{"compound": "KTaO₃ (perovskite, 8 f.u. cell, 4 Na in place of K)", "system": "one SQS supercell, lattice and ions fully relaxed", "method": "GGA-PBEsol", "remark": "not checked against measurements", "ΔE vs. 0.5 KTaO₃ (perovskite) + 0.5 NaTaO₃ (perovskite) [meV per formula unit]": 45.9}